Computed values

Task: estimate the r2SCAN result for orthorhombic Ba4 F4 Ga2 Mn1 S6 (Cmce).
Answer: ∂E_g/∂p -31.8 meV/GPa, calculated hydrostatic deformation potential of the gap (dE_g/dlnV) 1.67 eV, calculated hydrostatic deformation potential of the lowest direct gap (dE/d ln V) 1.63 eV, logarithmic volume derivative of the magnetic moment 0.02 and bulk modulus B 52.7 GPa

Q: What does r2SCAN+rVV10 give for trigonal Br6 K1 Pu1 Rb1 (P-31c)?
A: The m_e* (DOS) is 15 mₑ, the conduction-band effective DOS at 300 K is 1.4e+21 per cm³, the energy of the next same-spin conduction band above the lowest conduction band is 0.00 eV, the energy offset to the CBM of the other spin channel is 1.12 eV, the effective mass (holes) is 3.9 mₑ and the hole density-of-states effective mass is 4.5 mₑ.

Task: estimate the r2SCAN+rVV10 result for Eu5Sn2As6 (Pbam).
Answer: occupation n_4s per As atom 1.5, centre of gravity of the occupied As 4s states with respect to the Fermi energy -11.04 eV, occupation n_4p per As atom 3.7 and centre of gravity of the occupied As 4p states with respect to the Fermi energy -2.92 eV

Q: What does r2SCAN give for orthorhombic Bi1 In2 Mo1 O8 (Cmmm)?
A: The N(E_F) with SOC is 0.12 per eV per atom.